HSE06 gives Mg2SnCdSe4 [C2/m, monoclinic] (+1.5% biaxial strain in the (010) plane, other dimensions held) a calculated smallest direct gap of 2.119 eV, an energy relative to the unstrained cell of 4.360 meV/atom and a mean in-plane stress, positive in tension of 2.071 GPa.

HSE06+D3 gives ZrPtS4 [P2/m] a calculated smallest direct gap of 1.871 eV and a hole mass (harmonic mean over directions) of 0.573 m_e.

HSE06 predicts that NaAlTe2 [P-3m1, trigonal] has a calculated smallest direct gap of 1.834 eV and a hole mass (harmonic mean over directions) of 0.359 m_e.

GW (G0W0 from PBEsol) gives AlGeTe3 [P-31m, trigonal] (on the lattice of InGeTe3) a calculated smallest direct gap of 1.506 eV.

revTPSS gives Ni3ZnO7 [R-3, rhombohedral] (-1% biaxial strain in the (0001) plane) a calculated smallest direct gap of 1.085 eV.

HSE06 gives MgZn6Se5Te2 [R3m, rhombohedral] (-1.6% biaxial strain in the (0001) plane) a calculated smallest direct gap of 1.190 eV.

HSE06 gives half-Heusler ZrPtPb (remark: doubtful: two programs disagree under PBEsol) a calculated smallest direct gap of 2.077 eV.

HSE06 predicts that RbMg4Bi3 [P4/mmm] has a calculated smallest direct gap of 1.090 eV.

HSE06+D3 gives BiSe2 [C2/m, monoclinic] a calculated smallest direct gap of 1.366 eV.

r²SCAN50 predicts that AuInGeSe4 [I-4, tetragonal] has a calculated smallest direct gap of 3.685 eV.

revTPSS gives SrTa2O6 [P4/mmm, tetragonal] a calculated smallest direct gap of 2.756 eV. When SrTa2O6 (orthorhombic, Pnma) is measured, the band gap is 4.4 eV.

HSE06 predicts that Ag2S [Cmcm, orthorhombic] (remark: doubtful: it relaxed to a cell whose proportions differ from the given one's by over 8%) has a calculated smallest direct gap of 1.922 eV, a shear modulus (Hill average) of 8.51 GPa, a Young's modulus (Hill average) of 22.87 GPa, a Poisson's ratio (Hill average) of 0.344, a longitudinal speed of sound in a polycrystal of 2.421 km/s and a transverse speed of sound in a polycrystal of 1.179 km/s. Measurements on Ag2S (P21/c) find a band gap of 1.1 eV (approximate).

HSE06 predicts that Cu2HgSnSSe3 [Cm, monoclinic] (-1.5% uniaxial strain along [001], other dimensions held) has a calculated smallest direct gap of 0.482 eV.

HSE06+D3(BJ) gives C9H3BCl4F2N2 [P-1, triclinic] (at 3 GPa) a calculated smallest direct gap of 2.080 eV and a hole mass (harmonic mean over directions) of 2.006 m_e.

r²SCAN gives AuAlSTe [I212121, orthorhombic] a calculated smallest direct gap of 0.699 eV.

LDA gives Ir2Sn2SeS [Pc, monoclinic] (-2.4% biaxial strain in the (010) plane) a calculated smallest direct gap of 0.890 eV.

HSE06 predicts that PbCN2 [P63/mmc] has a calculated smallest direct gap of 2.996 eV.

HSE06 gives KBe2F5 [C2] a calculated smallest direct gap of 9.487 eV.

HSE06+D3(BJ) gives S8O [Pca21, orthorhombic] (at 8 GPa) a calculated smallest direct gap of 2.810 eV.

HSE06 gives cubic ScPb2TaO6 [Fm-3m, cubic] (at 12 GPa) a calculated smallest direct gap of 3.655 eV and a hole mass (harmonic mean over directions) of 0.427 m_e.

MS1 predicts that Ga3Al2P4As [R3m, rhombohedral] (+1.5% biaxial strain in the (0001) plane, other dimensions held) has a calculated smallest direct gap of 1.697 eV.

r²SCAN+rVV10 gives C26H18N4Ni [Cmc21, orthorhombic] a calculated smallest direct gap of 1.499 eV.

GW (G0W0 from r²SCAN) predicts that Mg2Zn3SSe4 [R3m] has a calculated smallest direct gap of 2.949 eV.

HSE06+D3 gives SeO2 [P212121, orthorhombic] (at 1 GPa) a calculated smallest direct gap of 4.911 eV.